Calculated properties

We ran PBEsol on In$_4$AlAs$_3$Sb$_2$ (R3m) ((0001)-plane biaxial strain: +1.5%) and found that its mean density of states in a window of roughly ±0.2 eV centred on E$_F$ is 0.044 states/eV per atom, its E$_{strained}$ − E$_{unstrained}$ is 4.177 meV per atom and its mean in-plane stress σ$_∥$ (positive = tensile) is 1.474 GPa.
When CsCdP (P-6m2) is calculated with r²SCAN, the ΔH$_f$ is -0.45 eV per atom.
We ran PBEsol on Ba$_2$MnO$_3$ (Immm) and found that its mean density of states in a window of roughly ±0.2 eV centred on E$_F$ is 0.190 states/eV per atom, its spin polarisation of the electronic states near the Fermi level is -10.44 %, its polycrystalline shear modulus in the Voigt-Reuss-Hill approximation is 43.68 GPa, its Hill Young's modulus E$_H$ is 112.7 GPa, its maximum spin magnetic moment on a single atom is 2.830 μ_B and its Hill-averaged Poisson ratio is 0.290.
We ran MACE-MPA-0 (machine-learned potential) on Y2BC3 (Imm2) and found that its ΔH$_f$ is 0.06 eV per atom.